When TiMoN2 in P-3m1 is calculated with PBEsol, the atomic volume is 9.6 A^3/atom.
We ran PBEsol on a neutral vacant Cu site (site 1 of 6) in trigonal Cu6 S5 Se1 in P3m1, trigonal (36-atom supercell, elemental reference states) and found that its ΔEf is 0.85 eV.
When a sheet of CrSiTe3 in R-3 (2 layers) is calculated with rVV10, the total magnetic moment per atom is 0.60 μ_B/atom.
We ran PBE0@PBE on neutral interstitial B in monoclinic B1 N2 Na3 in P21/c, monoclinic (24-atom supercell) and found that its calculated gap between the highest occupied and lowest unoccupied levels is 2.246 eV, its total spin magnetic moment of the cell is 1 Bohr magnetons and its maximum site-projected spin moment is 0.082 Bohr magnetons.